First-principles data

Er2O2S (P-3m1) by HSE06, without spin-orbit coupling (remark: 4f levels left out) -> calculated cell absorber Eg 4.13 eV
monoclinic SnGe2O6 (C2/c, #15) by HSE06, with r2SCAN's spin-orbit correction -> calculated cell absorber Eg 4.22 eV
tetragonal LiIn2AsS2 (I-4m2, #119) by HSE06, with r2SCAN's spin-orbit correction -> calculated cell absorber Eg 1.52 eV
monoclinic Ag2HgSiTeS3 (Cm, #8) by HSE06, with r2SCAN's spin-orbit correction -> calculated cell absorber Eg 1.09 eV
orthorhombic Ba3InAs3 (Pnma, #62) by HSE06, with r2SCAN's spin-orbit correction -> calculated cell absorber Eg 0.98 eV
RbLiHgS2 (I-4m2), light: 450, lifetime: 1, gap: G0W0, bands: semilocal by G₀W₀@r2SCAN, with r2SCAN's spin-orbit correction -> calculated cell absorber Eg 2.49 eV
monoclinic ErBO3 (C2/c, #15) by HSE06, without spin-orbit coupling (remark: 4f levels left out) -> calculated cell absorber Eg 7.42 eV
monoclinic Rb2GeS3 (C2/m, #12), light: sun, lifetime: 1, gap: HSE06, bands: semilocal, electron mobility: 11, hole mobility: 7.3, shift: -0.09 by HSE06, with r2SCAN's spin-orbit correction and a shift set by hand (remark: with an input set by hand) -> calculated cell absorber Eg 3.30 eV